clean Mo(110) surface, N atom (in C6H14N; bonded to 2 C, and to 2 Mo of the surface) of the adsorbed product of the step SiH3(NiPr2) → SiH3* + NiPr2*, surface coverage 0.89 nm⁻² by r2SCAN ΔSCF on r2SCAN+rVV10 geometries (remark: its lab check passed, but had no case like this; the product may have lower forms) => N 1s core-level binding energy (CLBE, Fermi-level reference, aligned to one measured peak) 398.14 eV
low-cristobalite SiO2 (101) facet terminated by single silanols at 4.9/nm², N atom (in a molecule with no bond to the surface; bonded to 2 C and Si; one of 2 alike) of intact adsorbed SiH(NMe2)3, surface coverage 0.61 nm⁻² by r2SCAN ΔSCF on r2SCAN+rVV10 geometries (remark: its lab check passed, but had no case like this) => binding energy Eb of the nitrogen 1s level with respect to the vacuum level of the surface without adsorbates (calibrated to one measured line) 403.76 eV
hydroxylated monoclinic HfO2 (-111) facet with 2.3 terminal OH and 2.3 μ-OH groups per nm², N atom (bonded to 3 C, and to Hf of the surface) of intact adsorbed NMe3, surface coverage 0.76 nm⁻² by HSE06 ΔSCF on r2SCAN+rVV10 geometries (remark: its lab check passed, but had no case like this) => binding energy Eb of the nitrogen 1s level with respect to the vacuum level of the surface without adsorbates (calibrated to one measured line) 404.89 eV
β-Si3N4(0001) with 6.0 F and 6.0 NH per nm², surface N atom (bonded to H and 2 Si; 1.3 Å below the surface's top heavy atom; one of 9 alike) by PBEsol ΔSCF on r2SCAN+rVV10 geometries (remark: its lab check passed, but had no case like this) => N 1s binding energy (referenced to the vacuum level, calibrated to one measured line) 403.31 eV, N 1s BE shift from the substrate signal 0.51 eV